Calculated properties

formula	space group	case	functional	remark	result	experimental value
AgGaSnTe4	I-4	-	DFT-HSE06	-	calculated energy gap 1.22 eV	-
Sc4V23FeGe24	C2	(010) surface	DFT-r2SCAN	-	γ_surf 1.69 J/m^2	-
copper beryllium gallium selenide CuBeGaSe₃	Cm, #8	-	HSE06+D3	-	calculated min. direct gap 1.98 eV; calculated band-gap energy (incl. SOC) 1.96 eV; ρ 5.39 g/cm3; energy relative to competing phases 25 meV atom⁻¹	-
zinc-blende GaAs	F-43m	interstitial Cu	a hydrogen-like model (on r²SCAN's band mass)	a hydrogen-like estimate	EC − ED 0.01 eV; distance of the deepest charge transition level from the closer band edge 0.01 eV	-
praseodymium scandium oxide PrScO₃	Pnma, #62	(100) facet	HSE06, as a correction to r²SCAN	4f levels left out	HSE06 electron affinity 0.94 eV; HSE06 ionisation potential (IP) 7.05 eV	-
CdAs2	I4122	-	HSE06+D3	-	volume per atom 23.9 A^3/atom	-
Ba1 Ga2 Se6 Si1	P1, #1	-	DFT-HSE06	-	calculated min. direct gap 3.21 eV	Ba1 Ga2 Se6 Si1 (trigonal, R3): band gap = 2.88 eV
GaAl2N3	Cm	-	G₀W₀@r²SCAN (with r²SCAN's spin-orbit coupling added)	-	smallest direct bandgap in single-shot GW (G₀W₀) with spin–orbit effects 5.23 eV; calculated difference between the direct and fundamental band gaps (G0W0+SOC) 0.00 eV	-
Ba1 Cu1 F1 Se1	P4/nmm, #129	-	DFT-HSE06	-	calculated min. direct gap 2.55 eV; calculated band-gap energy (incl. SOC) 2.47 eV	band gap = 3.0 eV (298 K, bulk sample, undoped), band gap = 3.0 eV (P4/nmm, 298 K, bulk, undoped)
Mn3V2O8	Cmce	(110) surface	the study of adsorption in HSE06+D4 (starting from r²SCAN's structures)	-	H adsorption energy (HSE06+D4) -0.41 eV	-
Li2In2SiS6	Cc	-	r²SCAN+rVV10	-	hole polaron level above the VBM 1.30 eV; self-trapping energy for holes 0.265 eV	-
intermetallic DyCu₄Be	P6̄m2, #187	-	DFT-r2SCAN	4f moments left out	magnetic moment 0.00 μ_B/atom	-